First-principles data

formula; space group; functional; calculated band gap [eV]; experimental value
stannite-type SnMnCu2S4; -; DFT-HSE06; 1.36; band gap = 1.59 eV (stannite, direct)
Aurivillius-phase SrBi2Ta2O9; Cmc21; DFT-HSE06; 3.78; band gap = 3.94 eV (photoconductivity)
BaZn3V2O8(OH)2; R-3m; DFT-HSE06; 4.66; -
CdBaPF; P4/nmm, tetragonal; DFT-HSE06; 1.86; -